Computed values

Q: What does r²SCAN give for IrRh6In (P4/mmm, no. 123)?
A: The Hill-averaged shear modulus GH is 128.9 GPa, the Young's modulus (Voigt–Reuss–Hill average) is 330.2 GPa, the stiffness matrix element C11 is 399.5 GPa, the stiffness matrix element C12 is 186.3 GPa, the stiffness matrix element C13 is 182.0 GPa and the stiffness matrix element C33 is 367.0 GPa.

Task: estimate the SevenNet-0 (machine-learned potential) result for Ti2Zr2O (P4/mmm, no. 123).
Answer: Hill-averaged shear modulus GH 52.58 GPa, Young's modulus (Voigt–Reuss–Hill average) 141.6 GPa, stiffness matrix element C11 238.0 GPa, stiffness matrix element C12 96.43 GPa, stiffness matrix element C13 113.1 GPa and stiffness matrix element C33 265.8 GPa

Task: estimate the SevenNet-0 (machine-learned potential) result for CdMg4O5 (I4/mmm).
Answer: Hill-averaged shear modulus GH 72.24 GPa, Young's modulus (Voigt–Reuss–Hill average) 187.3 GPa, stiffness matrix element C11 269.9 GPa, stiffness matrix element C12 95.55 GPa, stiffness matrix element C13 106.0 GPa and stiffness matrix element C33 229.1 GPa

Task: estimate the r²SCAN result for Li2Ta2Se3S (P3m1, no. 156).
Answer: Hill-averaged shear modulus GH 55.09 GPa, Young's modulus (Voigt–Reuss–Hill average) 134.2 GPa, stiffness matrix element C11 182.5 GPa, stiffness matrix element C12 46.10 GPa and stiffness matrix element C13 37.08 GPa

Q: What does PET-OMAD-S (machine-learned potential) give for Ba3Cu6SiGe2 (C2/c, no. 15)?
A: The Hill-averaged shear modulus GH is 26.45 GPa, the Young's modulus (Voigt–Reuss–Hill average) is 68.42 GPa, the highest zone-center phonon frequency of the computed cell is 331.4 1/cm, the E_rel (reference: C2/m ordering, 67% unlike pairs) is 0.100 meV atom⁻¹, the ν (Hill average) is 0.293 and the isotropic aggregate VP is 3.790 km/s.

Task: estimate the r²SCAN result for PbB2SnO6 (R-3, no. 148).
Answer: Hill-averaged shear modulus GH 50.67 GPa, Young's modulus (Voigt–Reuss–Hill average) 133.5 GPa, stiffness matrix element C11 260.1 GPa, stiffness matrix element C12 95.33 GPa and stiffness matrix element C13 89.62 GPa

Q: What does GGA-PBEsol give for ZnInPSe (R3m, no. 160)?
A: The Hill-averaged shear modulus GH is 29.60 GPa, the Young's modulus (Voigt–Reuss–Hill average) is 77.14 GPa, the stiffness matrix element C11 is 112.4 GPa, the stiffness matrix element C12 is 45.57 GPa and the stiffness matrix element C13 is 38.19 GPa.

Q: What does MACE-MPA-0 (machine-learned potential) give for HgPtF6 (R-3, no. 148)?
A: The Hill-averaged shear modulus GH is 11.70 GPa, the Young's modulus (Voigt–Reuss–Hill average) is 31.15 GPa, the stiffness matrix element C11 is 39.99 GPa, the stiffness matrix element C12 is 17.02 GPa, the stiffness matrix element C13 is 31.59 GPa and the stiffness matrix element C33 is 61.71 GPa.

Task: estimate the SevenNet-0 (machine-learned potential) result for Ti3MoCu3 (R3m, no. 160) (remark: doubtful: it relaxed to a cell whose proportions differ from the given one's by over 8%).
Answer: Hill-averaged shear modulus GH 16.03 GPa, Young's modulus (Voigt–Reuss–Hill average) 46.19 GPa, stiffness matrix element C11 160.9 GPa, stiffness matrix element C12 102.8 GPa, stiffness matrix element C13 114.7 GPa and stiffness matrix element C33 195.1 GPa

Q: What does MACE-MPA-0 (machine-learned potential) give for Cr2GaN (R-3m, no. 166)?
A: The Hill-averaged shear modulus GH is 62.25 GPa, the Young's modulus (Voigt–Reuss–Hill average) is 161.2 GPa, the energy difference ΔE with respect to the P63/mmc phase is 13.19 meV atom⁻¹, the ν (Hill average) is 0.295, the isotropic aggregate VP is 5.489 km/s and the isotropic aggregate VS is 2.961 km/s.

Task: estimate the PET-MAD-S 1.6 (machine-learned potential) result for La2Rh3Hg (R-3m, no. 166).
Answer: Hill-averaged shear modulus GH 40.21 GPa, Young's modulus (Voigt–Reuss–Hill average) 108.0 GPa, stiffness matrix element C11 176.0 GPa, stiffness matrix element C12 58.32 GPa, stiffness matrix element C13 93.65 GPa and stiffness matrix element C33 198.1 GPa

Task: estimate the PET-OMat-S (machine-learned potential) result for ScMnFe2C (P4/mmm, no. 123).
Answer: Hill-averaged shear modulus GH 72.77 GPa, Young's modulus (Voigt–Reuss–Hill average) 191.5 GPa, stiffness matrix element C11 297.9 GPa, stiffness matrix element C12 116.0 GPa, stiffness matrix element C13 102.6 GPa and stiffness matrix element C33 322.9 GPa

Task: estimate the MACE-MPA-0 (machine-learned potential) result for chalcopyrite cadmium germanium arsenide.
Answer: Hill-averaged shear modulus GH 19.15 GPa, Young's modulus (Voigt–Reuss–Hill average) 51.39 GPa, stiffness matrix element C11 78.56 GPa, stiffness matrix element C12 51.13 GPa, stiffness matrix element C13 44.54 GPa and stiffness matrix element C33 59.04 GPa
Experimentally, it has a shear modulus of 28 GPa, a Young's modulus of 76.2 GPa, a C11 of 94.5 GPa (tetragonal, single crystal, 298 K), a C12 of 59.6 GPa (chalcopyrite, single crystal, 290 K, ultrasonic wave velocity), a C13 of 59.6 GPa (single crystal) and a C33 of 86.6 GPa (single crystal).

Task: estimate the SevenNet-0 (machine-learned potential) result for La2AgSb2O (C2/m, no. 12).
Answer: Hill-averaged shear modulus GH 17.12 GPa, Young's modulus (Voigt–Reuss–Hill average) 46.20 GPa, ν (Hill average) 0.350, isotropic aggregate VP 3.306 km/s, isotropic aggregate VS 1.589 km/s and θD from the mean sound velocity 178.8 K

Q: What does PET-OMat-S (machine-learned potential) give for MnFe2PtNi2 (C2/m, no. 12)?
A: The Hill-averaged shear modulus GH is 69.07 GPa, the Young's modulus (Voigt–Reuss–Hill average) is 172.9 GPa, the ν (Hill average) is 0.252, the isotropic aggregate VP is 4.405 km/s, the isotropic aggregate VS is 2.537 km/s and the θD from the mean sound velocity is 362.8 K.

Task: estimate the MACE-MPA-0 (machine-learned potential) result for PtPd2Cu9 (I4/mmm, no. 139) (I4/mmm configuration, 67% heteroatomic pairs).
Answer: Hill-averaged shear modulus GH 57.40 GPa, Young's modulus (Voigt–Reuss–Hill average) 152.3 GPa, highest zone-center phonon frequency of the computed cell 235.5 1/cm, ΔE relative to the P4/mmm configuration -2.539 meV atom⁻¹, ν (Hill average) 0.327 and isotropic aggregate VP 4.613 km/s

Task: estimate the PET-OMat-S (machine-learned potential) result for Mo3MnIn2C2 (P3m1).
Answer: Hill-averaged shear modulus GH 79.82 GPa, Young's modulus (Voigt–Reuss–Hill average) 204.3 GPa, stiffness matrix element C11 256.1 GPa, stiffness matrix element C12 104.0 GPa, stiffness matrix element C13 99.68 GPa and stiffness matrix element C33 271.7 GPa

Task: estimate the PET-MAD-S 1.6 (machine-learned potential) result for La3Ni2N6 (I4/mmm, no. 139) (remark: not the ground state).
Answer: Hill-averaged shear modulus GH 43.12 GPa, Young's modulus (Voigt–Reuss–Hill average) 117.6 GPa, stiffness matrix element C11 238.5 GPa, stiffness matrix element C12 156.3 GPa, stiffness matrix element C13 80.96 GPa and stiffness matrix element C33 201.1 GPa

Task: estimate the PET-OMat-S (machine-learned potential) result for Sc5Cu4Al (P4/mmm).
Answer: Hill-averaged shear modulus GH 37.63 GPa, Young's modulus (Voigt–Reuss–Hill average) 98.16 GPa, stiffness matrix element C11 115.5 GPa, stiffness matrix element C12 64.31 GPa, stiffness matrix element C13 71.84 GPa and stiffness matrix element C33 105.1 GPa

Q: What does MACE-MPA-0 (machine-learned potential) give for NiCu9 (Cm, no. 8)?
A: The Hill-averaged shear modulus GH is 49.71 GPa, the Young's modulus (Voigt–Reuss–Hill average) is 132.9 GPa, the ν (Hill average) is 0.337, the isotropic aggregate VP is 4.790 km/s, the isotropic aggregate VS is 2.376 km/s and the θD from the mean sound velocity is 347.8 K.

Task: estimate the MACE-MPA-0 (machine-learned potential) result for Hf5Se3S (Cm, no. 8).
Answer: Hill-averaged shear modulus GH 41.62 GPa, Young's modulus (Voigt–Reuss–Hill average) 107.0 GPa, ν (Hill average) 0.286, isotropic aggregate VP 3.710 km/s, isotropic aggregate VS 2.032 km/s and θD from the mean sound velocity 243.5 K

Q: What does PET-OMat-S (machine-learned potential) give for NbTa5Mo6 (Immm)?
A: The Hill-averaged shear modulus GH is 58.65 GPa, the Young's modulus (Voigt–Reuss–Hill average) is 161.6 GPa, the ν (Hill average) is 0.378, the isotropic aggregate VP is 4.807 km/s, the isotropic aggregate VS is 2.131 km/s and the θD from the mean sound velocity is 279.3 K.

Q: What does SevenNet-0 (machine-learned potential) give for Hg8SSe7 (P3m1, no. 156)?
A: The Hill-averaged shear modulus GH is 8.99 GPa, the Young's modulus (Voigt–Reuss–Hill average) is 25.18 GPa, the stiffness matrix element C11 is 54.34 GPa, the stiffness matrix element C12 is 38.87 GPa, the stiffness matrix element C13 is 32.70 GPa and the stiffness matrix element C33 is 64.10 GPa.

Task: estimate the EAM (force field) result for WPd8 (I4/mmm, no. 139).
Answer: Hill-averaged shear modulus GH 39.02 GPa, Young's modulus (Voigt–Reuss–Hill average) 108.6 GPa, stiffness matrix element C11 247.8 GPa, stiffness matrix element C12 109.0 GPa, stiffness matrix element C13 150.3 GPa and stiffness matrix element C33 187.8 GPa